Calculations on Hf2Te3 (space group R-3) with r2SCAN yield a near-Fermi-level density of states (DOS, window half-width ≈ 0.4 eV) of 0.446 states/eV per atom.